Calculated properties

Calculations on VAlO3 (R32) (+0.5% biaxial strain in the (0001) plane) with MACE-MPA-0 (machine-learned potential) yield a volume of 10 A^3/atom.

With SevenNet-l3i5 (machine-learned potential), we obtain for SnCSi2Te8 (P3m1) an E_f of 0.4 eV atom⁻¹.